Simulation summary

a-ZnO-In2O3 (molar ratio 78.8:21.2) / r2SCAN+rVV10 (remark: a learned potential made the glass) / minimum thermal conductivity at room temperature (Cahill-Pohl model) 0.90 W m⁻¹ K⁻¹ / Cahill-Pohl lower limit to the thermal conductivity at high T 1.0 W m⁻¹ K⁻¹ / vL 4.90 km/s / shear sound velocity 2.41 km/s
a-Ge35Te29Se36 (at.%) / r2SCAN+rVV10 (remark: a learned potential made the glass; its conductivities tend to be high) / minimum thermal conductivity at room temperature (Cahill-Pohl model) 0.27 W m⁻¹ K⁻¹ / Cahill-Pohl lower limit to the thermal conductivity at high T 0.27 W m⁻¹ K⁻¹ / vL 2.33 km/s / shear sound velocity 1.27 km/s
a-Si0.6Al0.4O1.06N0.5 / r2SCAN+rVV10 (remark: a learned potential made the glass) / minimum thermal conductivity at room temperature (Cahill-Pohl model) 1.4 W m⁻¹ K⁻¹ / Cahill-Pohl lower limit to the thermal conductivity at high T 1.8 W m⁻¹ K⁻¹ / vL 7.91 km/s / shear sound velocity 4.45 km/s
amorphous Hf62Si38 oxide / r2SCAN+rVV10 (remark: a learned potential made the glass) / minimum thermal conductivity at room temperature (Cahill-Pohl model) 0.87 W m⁻¹ K⁻¹ / Cahill-Pohl lower limit to the thermal conductivity at high T 0.95 W m⁻¹ K⁻¹ / vL 4.32 km/s / shear sound velocity 2.44 km/s
amorphous As20Ge20Se33Te27 / r2SCAN+rVV10 (remark: a learned potential made the glass; its conductivities tend to be high) / minimum thermal conductivity at room temperature (Cahill-Pohl model) 0.26 W m⁻¹ K⁻¹ / Cahill-Pohl lower limit to the thermal conductivity at high T 0.26 W m⁻¹ K⁻¹ / vL 2.26 km/s / shear sound velocity 1.23 km/s
a-Si62N38 (ρ = 2.305 g/cm³) / r2SCAN+rVV10 (remark: a learned potential made the glass) / minimum thermal conductivity at room temperature (Cahill-Pohl model) 1.2 W m⁻¹ K⁻¹ / Cahill-Pohl lower limit to the thermal conductivity at high T 1.6 W m⁻¹ K⁻¹ / vL 8.29 km/s / shear sound velocity 5.03 km/s
a-Al0.7Si0.3O0.84N0.54 / r2SCAN+rVV10 (remark: a learned potential made the glass) / minimum thermal conductivity at room temperature (Cahill-Pohl model) 1.5 W m⁻¹ K⁻¹ / Cahill-Pohl lower limit to the thermal conductivity at high T 2.1 W m⁻¹ K⁻¹ / vL 8.76 km/s / shear sound velocity 4.88 km/s
a-Si16Te11Se73 (at.%) / r2SCAN+rVV10 (remark: a learned potential made the glass; its conductivities tend to be high) / minimum thermal conductivity at room temperature (Cahill-Pohl model) 0.25 W m⁻¹ K⁻¹ / Cahill-Pohl lower limit to the thermal conductivity at high T 0.25 W m⁻¹ K⁻¹ / vL 2.16 km/s / shear sound velocity 1.15 km/s